Q: What does r2SCAN give for cadmium sulfide (CdS) in P6₃mc (wurtzite structure, in tension along [10-10], other stresses relaxed)?
A: The length of the most stretched Cd–S bond at 12.5% tensile strain is 2.639 Å, the length of the most stretched Cd–S bond at 15% tensile strain is 2.673 Å, the length of the most stretched Cd–S bond at 17.5% tensile strain is 2.714 Å, the length of the most stretched Cd–S bond at 19.4% tensile strain is 2.752 Å, the length of the most stretched Cd–S bond at 20% tensile strain is 2.754 Å and the length of the most stretched Cd–S bond at 20.3% tensile strain is 2.759 Å.